Simulation summary

[HSE06 hybrid DFT] AgAuS4SiZn (I-4), (001)-plane biaxial strain: -1%: calculated band-gap energy = 1.97 eV
[r2SCANh] BaOSe2Si (P212121), at the lattice parameters of SrSiOSe2: calculated band-gap energy = 3.90 eV
[r2SCAN+D3(BJ)] Bi4Ge3O12 (I4/mmm): calculated band-gap energy = 1.58 eV [expt.: Bi4Ge3O12 (eulytite, I-43d): band gap = 4.1 eV (298 K, approximate)]
[HSE06 hybrid DFT] Ce2Se2BrCl (P-4m2) (remark: doubtful): calculated band-gap energy = 1.34 eV
[HSE06 hybrid DFT] HfGeO4 (Cmmm), -1.2% biaxial strain in the (100) plane: calculated band-gap energy = 3.47 eV
[HSE06 hybrid DFT] AsCu3S3Se (Amm2) (remark: doubtful): calculated band-gap energy = 0.45 eV
[BEEF-vdW] CuV5 (P4/mmm): calculated band-gap energy = 0.00 eV
[HSEsol] CuPt6Sb (P4/mmm), ordered, space group P4/mmm, 33% unlike pairs: calculated band-gap energy = 0.00 eV